Calculated properties

1. full-Heusler AlFe2Nb (Fm-3m), n-type conduction: r2SCAN with spin–orbit coupling (remark: The undoped crystal's own electrons and holes change the coefficient by 10 μV/K or more up to 10¹⁹ per cm³ at 600 K and up to 10²⁰ at 900 K, and the second set's often at heavier doping and lower temperature too. Those values, of which some even have their sign reversed, hang on the gap, and on giving electrons and holes the same relaxation time) Seebeck coefficient at 300 K and a carrier concentration of 1e+18 cm⁻³ -508 μV/K, Seebeck coefficient at 300 K and a carrier concentration of 1e+19 cm⁻³ -324 μV/K, Seebeck coefficient at 300 K and a carrier concentration of 1e+20 cm⁻³ -208 μV/K, Seebeck coefficient at 300 K and a carrier concentration of 1e+21 cm⁻³ -135 μV/K
2. GdKTe4 (P4/nbm): r2SCAN+rVV10 and PBEsol strongest IR peak position 126 1/cm, intensity of the strongest IR band 390 km/mol, sum of infrared (IR) band intensities 542 km/mol, maximum polar-mode LO frequency ωLO 170 1/cm
3. BiInPt2Ti2 (I-42d): r2SCAN with spin–orbit coupling (remark: The undoped crystal's own electrons and holes change the coefficient by 10 μV/K or more up to 10¹⁸ per cm³ at 600 K and up to 10¹⁹ at 900 K, and the second set's often at heavier doping and lower temperature too. Those values hang on the gap, and on giving electrons and holes the same relaxation time) intrinsic a-axis conductivity per unit relaxation time (σa/τ) at T = 600 K 0.0069 ×10¹⁸ per Ω m s, intrinsic a-axis conductivity per unit relaxation time (σa/τ) at T = 900 K 0.15 ×10¹⁸ per Ω m s, intrinsic electrical conductivity in the c direction divided by the relaxation time at 600 K 0.0057 ×10¹⁸ per Ω m s, intrinsic electrical conductivity in the c direction divided by the relaxation time at 900 K 0.12 ×10¹⁸ per Ω m s
4. Ga4GeSb2Se (I-42m): r2SCAN+rVV10 and r2SCAN maximum longitudinal piezoelectric stress coefficient 0.42 C/m2, highest longitudinal piezoelectric charge constant d 4.7 pC/N, largest shear component of the piezoelectric strain tensor 8.4 pC/N, unsigned hydrostatic piezo coefficient dh 0.0 pC/N, effective g33 along the optimum direction 30.6 mV m/N, maximum k_t² 1.0 %
5. pseudobrookite magnesium dititanate: r²SCAN mean onsite force constant of the magnesium atoms 173 N/m, mean onsite force constant of the titanium atoms 376 N/m, mean onsite force constant of the oxygen atoms 226 N/m
6. icosahedral boron arsenide (B6As), n-type conduction: HSE06 with spin–orbit coupling Seebeck coefficient at 600 K and a carrier concentration of 1e+18 cm⁻³ -571 μV/K, Seebeck coefficient at 600 K and a carrier concentration of 1e+19 cm⁻³ -374 μV/K, Seebeck coefficient at 600 K and a carrier concentration of 1e+20 cm⁻³ -188 μV/K, Seebeck coefficient at 600 K and a carrier concentration of 1e+21 cm⁻³ -64 μV/K
7. HgSnTe4Tl2 (I-42m), hole carriers: r2SCAN with spin–orbit coupling (remark: The undoped crystal's own electrons and holes change the coefficient by 10 μV/K or more up to 10¹⁸ per cm³ at 300 K, up to 10¹⁹ at 600 K and up to 10²⁰ at 900 K, and the second set's often at heavier doping and lower temperature too. Those values, of which some even have their sign reversed, hang on the gap, and on giving electrons and holes the same relaxation time. r2SCAN usually makes a gap too narrow. HSE06 gives these bands a gap of 0.38 eV) Seebeck coefficient at 900 K and a carrier concentration of 1e+18 cm⁻³ -138 μV/K, Seebeck coefficient at 900 K and a carrier concentration of 1e+19 cm⁻³ -83 μV/K, Seebeck coefficient at 900 K and a carrier concentration of 1e+20 cm⁻³ 149 μV/K, Seebeck coefficient at 900 K and a carrier concentration of 1e+21 cm⁻³ 94 μV/K
8. CaS7Y4 (Cm): r²SCAN S rms displacement from equilibrium along a, ⟨u_a²⟩^(1/2), at 298 K 0.100 Å, rms vibrational amplitude of S in the b direction at 298 K 0.090 Å, 298 K rms displacement ⟨u_c²⟩^(1/2) of sulfur atoms 0.115 Å
9. LaMo3(BO3)4 (R32), at 600 K: r2SCAN+U frequency ω at which the normalized cumulative κL of 100 nm grains reaches 50% 89 1/cm, frequency ω at which the normalized cumulative κL of 100 nm grains reaches 90% 232 1/cm
10. Ba3Al2P4 (Pnma): r2SCAN+rVV10 phonon free energy at 50 K 36 meV atom⁻¹, phonon free energy at 100 K 32 meV atom⁻¹, phonon free energy at 200 K 13 meV atom⁻¹, phonon free energy at 298 K -16 meV atom⁻¹, phonon free energy at 600 K -147 meV atom⁻¹, phonon free energy at 1000 K -379 meV atom⁻¹
11. Ba3In2P4 (C2/c), n-type conduction: HSE06 with spin–orbit coupling Seebeck coefficient at 900 K and a carrier concentration of 1e+18 cm⁻³ -719 μV/K, Seebeck coefficient at 900 K and a carrier concentration of 1e+19 cm⁻³ -521 μV/K, Seebeck coefficient at 900 K and a carrier concentration of 1e+20 cm⁻³ -326 μV/K, Seebeck coefficient at 900 K and a carrier concentration of 1e+21 cm⁻³ -143 μV/K
12. GeNaO5Ta (C2/c), n-type conduction: HSE06 with spin–orbit coupling Seebeck coefficient at 300 K and a carrier concentration of 1e+18 cm⁻³ -458 μV/K, Seebeck coefficient at 300 K and a carrier concentration of 1e+19 cm⁻³ -265 μV/K, Seebeck coefficient at 300 K and a carrier concentration of 1e+20 cm⁻³ -104 μV/K, Seebeck coefficient at 300 K and a carrier concentration of 1e+21 cm⁻³ -44 μV/K
13. Ag2AsPSe4 (P1): r2SCAN and r2SCAN+rVV10 maximum Pockels coefficient r_max 7.85 pm/V, maximum n³r 158 pm/V, maximum electro-optic figure of merit n³r/ε (ε along the field) 18.3 pm/V
14. SrAg2GeSeS3 (P1): r²SCAN maximum longitudinal piezoelectric stress coefficient 0.40 C/m2, highest longitudinal piezoelectric charge constant d 11.7 pC/N, largest shear component of the piezoelectric strain tensor 20.6 pC/N, unsigned hydrostatic piezo coefficient dh 2.8 pC/N, effective g33 along the optimum direction 78.6 mV m/N, maximum k_t² 1.6 %
15. GeHgSe (Pmn21): HSE06 with spin–orbit coupling intrinsic Seebeck coefficient along the a axis at 300 K -621 μV/K, intrinsic Seebeck coefficient along the a axis at 600 K -362 μV/K, intrinsic Seebeck coefficient along the a axis at 900 K -272 μV/K, intrinsic Seebeck coefficient along the b axis at 300 K 40 μV/K, intrinsic Seebeck coefficient along the b axis at 600 K 55 μV/K, intrinsic Seebeck coefficient along the b axis at 900 K 48 μV/K
16. Ag2CdGeTe4 (I-4): r2SCAN+rVV10 and r2SCAN (remark: signs depend on the cell's orientation) e14 component of the piezoelectric stress tensor -0.14 C/m2, e15 component of the piezoelectric stress tensor -0.02 C/m2, e31 component of the piezoelectric stress tensor -0.02 C/m2, e36 component of the piezoelectric stress tensor 0.02 C/m2
17. Si2Zr3 (P4/mbm): r²SCAN ρa(300 K) 36 μΩ·cm, ρc(300 K) 31 μΩ·cm
18. GeS2Sr2Te2 (P21/m), hole carriers: HSE06 with spin–orbit coupling peak τ-scaled power factor σS²/τ at 300 K 2.9 ×10¹⁰ W/(m K² s), peak τ-scaled power factor σS²/τ at 600 K 7.8 ×10¹⁰ W/(m K² s), peak τ-scaled power factor σS²/τ at 900 K 13 ×10¹⁰ W/(m K² s)
19. beta-ZnP2 (P21/c), P 2p core level, reference: CoP, in space group 62: r²SCAN core-level-to-VBM binding energy difference 129.06 eV, XPS chemical shift -0.44 eV, initial-state core-level shift -1.03 eV, final-state relaxation component of ΔBE 0.59 eV
20. CuLuS3Sr (Cmcm), n-type conduction: r2SCAN with spin–orbit coupling peak τ-scaled power factor σS²/τ at 300 K 3.7 ×10¹⁰ W/(m K² s), peak τ-scaled power factor σS²/τ at 600 K 11 ×10¹⁰ W/(m K² s), peak τ-scaled power factor σS²/τ at 900 K 19 ×10¹⁰ W/(m K² s)
21. orthorhombic germanium disulfide (Fdd2), T/K = 300: r2SCAN+rVV10 median phonon group velocity (heat-carrying modes, minimum-κ direction) 1.3 km/s, median phonon lifetime (heat-carrying modes, minimum-κ direction) 8.3 ps
22. Ge5TeSe4 (C2/m): HSE06 with spin–orbit coupling intrinsic thermopower along the most conductive direction at 300 K 327 μV/K, intrinsic thermopower along the most conductive direction at 600 K 151 μV/K, intrinsic thermopower along the most conductive direction at 900 K 100 μV/K, Seebeck coefficient S of the undoped material at 300 K along the axis of second-highest conductivity 230 μV/K, Seebeck coefficient S of the undoped material at 600 K along the axis of second-highest conductivity 120 μV/K, Seebeck coefficient S of the undoped material at 900 K along the axis of second-highest conductivity 84 μV/K
23. CuPbSm (P63mc): r²SCAN unscreened plasma frequency 1.8 eV, root-mean-square Fermi velocity 0.48 ×10⁶ m/s, Allen–Dynes logarithmically averaged phonon energy 11 meV, Allen–Dynes root-mean-square phonon frequency ω2 12 meV, product λ⟨ω²⟩ of electron-phonon coupling strength and mean-square phonon energy 13 meV², λ-weighted median phonon energy 12 meV
24. BiCa2MgSb (Cmc21): r2SCAN+rVV10 Ca RMS displacement per axis at 0 K 0.058 Å, Mg RMS displacement per axis at 0 K 0.061 Å, Bi RMS displacement per axis at 0 K 0.039 Å, Sb RMS displacement per axis at 0 K 0.039 Å